Task: estimate the PBEsol result for intermetallic Ag₂CuSn (space group Pmn2₁) (at a pressure of 10 GPa).
Answer: longest center-to-vertex distance in the Sn coordination polyhedron 2.895 Å and (V − V0)/V0 -7.231 %

Task: estimate the PBEsol result for CdZnSnO₄ (cadmium zinc tin oxide) (space group Pmma) (+1.5% strain applied along the [001] axis).
Answer: longest center-to-vertex distance in the Sn coordination polyhedron 2.145 Å and average lateral strain -0.520 %

Task: estimate the PBEsol result for ordered Sn₀.₅Si₀.₅O₂ (space group Cmmm) (-1.5% biaxial strain parallel to (010)).
Answer: longest center-to-vertex distance in the Sn coordination polyhedron 2.084 Å and lattice strain perpendicular to the (010) planes 0.356 %

Task: estimate the PBEsol result for intermetallic Mn₅FeSn₂ (space group Amm2).
Answer: longest center-to-vertex distance in the Sn coordination polyhedron 2.716 Å

Q: What does r²SCAN give for Sn5Ge7 (space group C2) (+1.5% biaxial strain in the (010) plane)?
A: The longest center-to-vertex distance in the Sn coordination polyhedron is 2.899 Å and the lattice strain perpendicular to the (010) planes is -0.937 %.

Q: What does rev-vdW-DF2 give for α-SnS (space group Pnma) (-3% biaxial strain parallel to (100))?
A: The longest center-to-vertex distance in the Sn coordination polyhedron is 2.686 Å and the lattice strain perpendicular to the (100) planes is 1.800 %.

Q: What does PBEsol give for ordered Sn₀.₇₅Ge₀.₂₅O₂ (space group C2/m) (+1.5% biaxial strain parallel to (010))?
A: The longest center-to-vertex distance in the Sn coordination polyhedron is 2.111 Å and the lattice strain perpendicular to the (010) planes is -0.971 %.

Task: estimate the rev-vdW-DF2 result for Sn₃SeO₆ (space group P1̄).
Answer: longest center-to-vertex distance in the Sn coordination polyhedron 2.781 Å